* clean (100) surface of TiN, Mo(CO)6 adsorbed on a full inhibitor layer of pyridine (bound by pyridine → C5H4N* + ½ H2; 4.5 per nm²), 1.78 nm² cell, gas at 10 Pa: transition-state theory on optB88-vdW//r²SCAN+rVV10 (remark: not checked against measurements; its electronic state is in doubt; with estimated vibrations) log10 θeq of the intact molecule at 250 °C, neglecting reactions -7.7